Calculated properties

orthorhombic Al2MgN4Si (Pmn21, orthorhombic) | GW (G0W0@r²SCAN) | calculated bandgap 6.43 eV
orthorhombic AgCd2InS4 (Cmmm, orthorhombic) | r²SCAN+rVV10 | shear modulus 32 GPa | tensile modulus 85 GPa
monoclinic Mn2O6Ti (P21, monoclinic) | r2SCAN | bulk modulus 194 GPa
monoclinic K3Mn2Sb3TeTi (Cm, monoclinic) | r²SCAN+rVV10 | average volume per atom 34.5 A^3/atom